First-principles data

- Sc6Ru5As (space group Immm): r2SCAN optical reflectivity R at 450 nm 43 %, optical reflectivity R at 550 nm 46 %, optical reflectivity R at 633 nm 47 %, optical reflectivity R at 650 nm 48 %
- SrCaAu2Ge2 (space group P-3m1, #164): r2SCAN unscreened Drude plasma frequency ħω_p 4.32 eV, minimum Drude plasma frequency over polarization directions 2.52 eV, lowest plasmon frequency 3.19 eV, width Δ(ħω) of the transparency band above the plasmon 0.00 eV, localised surface plasmon Q factor (−ε1/ε2) for 633 nm light 0.37, solar-weighted absorptance of an optically thick sample 47 %
- AgScSnSeS2 (space group Cmcm, #63): r2SCAN elastic shear modulus 22.4 GPa, E 57.3 GPa, Poisson's ratio 0.28, D_calc 4.93 g/cm³, modulus of hydrostatic compression 36.1 GPa, universal anisotropy index A^U 2.1
- La2SbTe (space group Pmmn, #59): r2SCAN+rVV10 ⟨V_Bader⟩(La) 24.6 Å3, ⟨V_Bader⟩(Sb) 44.3 Å3, ⟨V_Bader⟩(Te) 43.6 Å3
- CoPt3 (space group Pm-3m): r2SCAN C_abs/V of a small sphere in water (400–700 nm) 11 μm²/μm³, C_abs/V of a small sphere in water (700–1350 nm) 3.3 μm²/μm³
- LaRh2P (space group Cmcm, #63): r2SCAN imaginary part of the interband dielectric function at 3 eV 15, imaginary part of the interband dielectric function at 5 eV 7.9
- LaNi2GeP (space group I4mm): r2SCAN imaginary part of the interband dielectric function at 3 eV 9.4, imaginary part of the interband dielectric function at 5 eV 9.7
- LaPtGeSi2 (space group I4mm, #107): r2SCAN CIELAB lightness L* 79, CIELAB a* -1, b* value 1, chroma in the CIE L*a*b* colour space 1
- YMg2Au2 (space group P21/m, #11): r2SCAN imaginary part of the interband dielectric function at 3 eV 8.4, imaginary part of the interband dielectric function at 5 eV 5.6
- Y4Ru2Pt (space group R-3m, #166): r2SCAN volume 22 Å^3/atom
- Ni2PdPtSi2 (space group P4mm): r2SCAN elastic shear modulus 77.2 GPa, E 207 GPa, Poisson's ratio 0.34, D_calc 10.4 g/cm³, modulus of hydrostatic compression 215 GPa, universal anisotropy index A^U 0.48
- La2CrN3 (space group C2/c): HSE06 computed band gap Eg 0.0 eV
- Pb2SnS3 (space group Imm2): HSE06 computed minimum vertical gap between the valence and conduction bands 0.38 eV, bandgap calculated with spin–orbit coupling (SOC) 0.06 eV, computed direct gap Eg,dir with spin-orbit coupling included 0.06 eV
- K4ZnU3N8 (space group R-3m, #166): r2SCAN volume 16 Å^3/atom
- La3CoSiS7 (space group P63, #173): r2SCAN volume 22 Å^3/atom
- YbAcS3 (space group Cmcm, #63): r2SCAN unsigned on-site spin magnetic moment (Yb, w/ SOC) 0.66 μ_B
- Y3Ru3Zn8 (space group Immm): r2SCAN CIELAB lightness L* 83, CIELAB a* -1, b* value 4, chroma in the CIE L*a*b* colour space 4
- Fr2Zn3I8 (space group Cm, #8): r2SCAN+rVV10 formation energy from the elements -1.0 eV per atom
- Sc3SbTe2 (space group C2/c, #15): r2SCAN+rVV10 formation energy from the elements -1.3 eV per atom
- C6H9N3OS (space group P21/c, #14): r2SCAN+rVV10 DOS effective mass md* of the conduction band 3.5 m_e, NC (300 K) 1.7e+20 cm⁻³, E_CB2 − E_CB1 0.00 eV, mh 16 m_e, density of states effective mass of holes 11 m_e, VB effective density of states at 300 K 9.4e+20 cm⁻³
- CeCuGe (space group P63/mmc, #194): r2SCAN product of resistivity and electron mean free path along the least favourable axis 227 ×10⁻¹⁶ Ω m², current spin polarization 2 %
- La4Ag3Si (space group P4/mmm, #123): r2SCAN real permittivity ε′ at 633 nm 0.19, imaginary relative permittivity (2nk) at 633 nm 16
- PdPt3Sb8 (space group R-3, #148): r2SCAN computed band gap Eg 0.0 eV
- NaCeCl4 (space group P-1): r2SCAN+U net spin moment 0.2 μ_B/atom
- ScNiZn5 (space group P4/mmm, #123): r2SCAN formation energy from the elements -0.2 eV per atom
- Pd8Cu2Si (space group C2/m, #12): r2SCAN unscreened Drude plasma frequency ħω_p 3.74 eV, minimum Drude plasma frequency over polarization directions 2.93 eV, localised surface plasmon Q factor (−ε1/ε2) for 633 nm light 0.35, solar-weighted absorptance of an optically thick sample 36 %, T_vis of a 10 nm film 23 %, hyperbolic bandwidth 0.00 eV
- Zr2TiRu5B2 (space group P4/mbm, #127): r2SCAN orbital-resolved DOS at EF for Zr 4d (eV⁻¹ per Zr atom) 0.43, orbital-resolved DOS at EF for Ti 3d (eV⁻¹ per Ti atom) 0.40, orbital-resolved DOS at EF for Ru 4d (eV⁻¹ per Ru atom) 0.56, orbital-resolved DOS at EF for B 2p (eV⁻¹ per B atom) 0.17
- ScHf3Ir4 (space group Pmmm, #47): r2SCAN Vzz(Sc) 0.45 ×10²¹ V/m², asymmetry parameter of the electric field gradient at Sc 0.52, magnitude of CQ(Sc) 2.42 MHz, highest Sc NQR frequency 0.504 MHz
- Tl4MgNi4O12 (space group P1, #1): r2SCAN+U average partial charge on thallium by Bader partitioning 1.57 e, average partial charge on magnesium by Bader partitioning 1.74 e, average partial charge on nickel by Bader partitioning 1.36 e, average partial charge on oxygen by Bader partitioning -1.12 e
- NbNi2B2 (space group Cmc21): r2SCAN DOS at EF 0.51 per eV per atom
- Nb6MnSn (space group Pm-3, #200): r2SCAN C_abs/V of a small sphere in water (400–700 nm) 13 μm²/μm³, C_abs/V of a small sphere in water (700–1350 nm) 3.0 μm²/μm³
- Ca3Lu4O9 (space group R3): r2SCAN ⟨V_Bader⟩(Ca) 12.8 Å3, ⟨V_Bader⟩(Lu) 12.0 Å3, ⟨V_Bader⟩(O) 15.9 Å3